Simulation summary

Crystal	System	Theory	Remark	Bond length O-Ta (to the surface) [Å]	Height above the adsorbate-free surface's top heavy atom [Å]
bare cubic TaN(100), distorted	O atom (bonded to Ta of the surface) of reacted N2O (split into N2 (on Ta) and O (on Ta)), coverage 0.65 per nm²	r2SCAN+rVV10	the thin slab distorts; the surface is metastable, as it has a lower form; other products may be lower	1.72	1.6